Within r2SCAN, ordered AgBSe0.5S1.5 (P1) is found to have a mean nearest-neighbour (NN) distance of selenium for a coordination number of 2 of 2.079 Å.

ordered SnSe1.5S0.5 (C2) was studied in r2SCAN, where its mean nearest-neighbour (NN) distance of selenium for a coordination number of 2 equals 2.544 Å and its mean nearest-neighbour (NN) distance of sulfur for a coordination number of 2 equals 2.423 Å.

Cs2MgPbSe2S2 (C2) was studied in HSE06, where its mean nearest-neighbour (NN) distance of selenium for a coordination number of 2 equals 2.641 Å and its mean nearest-neighbour (NN) distance of sulfur for a coordination number of 2 equals 2.514 Å.

SrAl2TeSe3 (Aem2) was studied in PBEsol, where its mean nearest-neighbour (NN) distance of selenium for a coordination number of 2 equals 2.413 Å.

Within r2SCAN, AlSnSeS (Ima2) is found to have a mean nearest-neighbour (NN) distance of selenium for a coordination number of 2 of 2.423 Å.

Within PBEsol, Na2CdGeSe2S2 (C2) is found to have a mean nearest-neighbour (NN) distance of selenium for a coordination number of 2 of 2.543 Å and a mean nearest-neighbour (NN) distance of sulfur for a coordination number of 2 of 2.398 Å.

Ga2AlAsSe3 (Cm) was studied in HSE06, where its mean nearest-neighbour (NN) distance of selenium for a coordination number of 2 equals 2.412 Å.

Within r2SCAN+D3(BJ), As2OSe2 (P2_1) is found to have a mean nearest-neighbour (NN) distance of selenium for a coordination number of 2 of 2.443 Å.

Within r2SCAN, K2PbSSe (P21/m) is found to have a mean nearest-neighbour (NN) distance of selenium for a coordination number of 2 of 2.889 Å.

Within HSE06, NaAlSeS (C2) is found to have a mean nearest-neighbour (NN) distance of selenium for a coordination number of 2 of 2.396 Å and a mean nearest-neighbour (NN) distance of sulfur for a coordination number of 2 of 2.262 Å.

Within r2SCAN, K2MgGeSeS3 (Cm) is found to have a mean nearest-neighbour (NN) distance of selenium for a coordination number of 2 of 2.494 Å and a mean nearest-neighbour (NN) distance of sulfur for a coordination number of 2 of 2.363 Å.